interstitial F in a non-crystalline In-Ga-Zn mixed oxide (In:Ga:Zn = 1:1:4 by moles of metal), site of a three-coordinate fluoride anion at charge -1, F bound to two Zn atoms at 2.07 and 2.48 Å and one In at 2.16 Å, Fermi energy at the conduction band edge, with respect to ½F2
functional: HSE06 (relaxed in HSE06)
remark: a learned potential made the glass; not checked against measurements; one site in one model
E_form, charge state -1: -3.43 eV

MoCp(CO) adsorbed on Mo(110)
functional: rev-vdW-DF2
remark: this method missed its lab check; close to its periodic image, so may depend on the cell's size
ΔEf [Mo(s), CH4(g), H2O(g), H2(g) reference]: 4.87 eV

SiCl2I* on Si-terminated t-MoSi2(112)
functional: RPBE//rev-vdW-DF2
remark: the same calculation in rev-vdW-DF2 missed its lab check; some starts fell apart, so it may be short-lived
E_f (vs. HCl(g), SiH4(g), HI(g), H2(g)): -2.53 eV

Ru(CO)2 adsorbed on the Ru (10-15) facet
functional: rev-vdW-DF2
remark: this method missed its lab check
ΔEf [Ru(s), CH4(g), H2O(g), H2(g) reference]: 1.87 eV

SiH2OC(CH3)(CHC(CH3)(O))/CoSi2(110) (Co/Si termination)
functional: RPBE//rev-vdW-DF2
remark: the same calculation in rev-vdW-DF2 missed its lab check
E_f (vs. CH4(g), H2O(g), SiH4(g), H2(g)): 5.49 eV

peroxide O-O bond arising from self-trapping of holes (net charge +2) in low-density InGaZnO4 glass (ρ = 5.53 g·cm⁻³), in a few-Å radius around an O site at the VB edge (original nearest neighbors Zn 1.89 Å, Zn 1.91 Å, In 2.13 Å), EF at the CB edge, perfect film as reference
functional: HSE06
remark: a learned potential made the glass; not checked against measurements, and a related check on crystals missed; one site in one model
E_form, charge state +2: 3.58 eV

CHCHCCHO adsorbed on the Ir (111) facet
functional: r2SCAN+rVV10//rev-vdW-DF2
remark: the same calculation in rev-vdW-DF2 missed its lab check
ΔEf (vs. CH4(g), H2O(g), H2(g)): 4.24 eV

interstitial hydrogen near the interface between amorphous HfO2 and the underlying amorphous In3GaZn2O8, 3.0 Å into the amorphous In3GaZn2O8 from interface 1, bonded to 1 O at charge +1, bonded to 2 O at charge -1, Fermi level at the VBM of amorphous In3GaZn2O8, against H2 molecules
functional: HISS
remark: one site in one model; probably a metastable form; not checked against measurements
E_form(q = 0): 2.39 eV

H adatom on Rh(111) already carrying 4.0 NH species/nm², slab cell with a surface area of 1.01 nm²
functional: rev-vdW-DF2
remark: this method missed its lab check on clean surfaces
energy of formation from H2(g): -0.45 eV
change in adsorbate binding energy from the clean surface (positive = weakened, negative = strengthened): 0.07 eV

Mo(NH2)(CO)5* on the Mo/N-terminated β-Mo2N(001) surface
functional: optB88-vdW//rev-vdW-DF2
remark: the same calculation in rev-vdW-DF2 missed its lab check
formation energy (reference states: Mo(s), CH4(g), H2O(g), NH3(g), H2(g)): 5.31 eV

an O vacancy near the interface of Al2O3 on 4H-SiC(0001), 2.2 Å into the amorphous Al2O3 from interface 2, the C face, (000-1), of 4H-SiC against Al2O3, at a site bonded to 3 Al, Fermi level at the VBM of 4H-SiC, against O2 molecules
functional: r²SCAN
remark: one site in one model; not checked against measurements
E_form(q = 0): 6.32 eV

Co(CO)_ad on the CoSi(100) facet terminated by both Co and Si and already bearing SiCl at a surface density of 9.4 nm⁻², slab cell with a surface area of 1.17 nm²
functional: optB88-vdW//rev-vdW-DF2
remark: the same calculation in rev-vdW-DF2 missed its lab check on clean surfaces; the layer rearranges into a higher form than its reference, and a lower one may exist
ΔEf [Co(s), CH4(g), H2O(g), H2(g) reference]: 1.47 eV
change in adsorbate binding energy from the clean surface (positive = weakened, negative = strengthened): -0.14 eV